Simulation summary

r2SCAN meta-GGA run on layered hexagonal (held flat) GaN with In on 33.3% of the cation sites, clamped to the wurtzite phase's (0001) plane at 0% biaxial strain, one quasi-random Ga32In16N48 cell (remark: not checked against measurements) finished: relative energy with respect to the wurtzite film = 509.2 meV per formula unit